{"compound": "indium phosphide", "system": "Be_In–P_In center, charge +1, atom: Be with 4 P at 2.19 to 2.49 Å, part of the defect", "method": "r²SCAN ΔSCF", "remark": "such values missed their lab check, which had only other elements; one k-point can split like atoms by about 0.3 eV", "core-level Be 1s binding-energy shift (relative to Be on In's site at charge -1) [eV]": 0.73}